First-principles data

We ran harmonic transition-state theory on r2SCAN+rVV10//rev-vdW-DF2 on CHCF* → CCF* + H* on Ir(100) (remark: the same calculation in rev-vdW-DF2 missed its lab check on barriers) and found that its base-10 logarithm of the forward reaction rate constant in s⁻¹ at 200 °C is 2.1, its base-10 logarithm of the forward reaction rate constant in s⁻¹ at 300 °C is 4.1, its base-10 logarithm of the forward reaction rate constant in s⁻¹ at 400 °C is 5.5, its log10 k_b (s⁻¹ per site, unit coverages) at 300 °C is 6.2 and its log10 of the reaction probability per incident gas molecule at 300 °C is 0.0.
When tin-doped wurtzite ZnO (4.17% of the cation sites) with 4.17% compensating cation vacancies (fully relaxed, one Zn44Sn2O48 SQS, lowest unconstrained polarization switching pathway found for 48 f.u.) is calculated with r2SCAN+rVV10, the volume per cation at the transition state is 24.02 Å³, the c/a ratio in the transition-state geometry is 1.577 and the calculated band gap E_g (at the transition state) is 1.0 eV.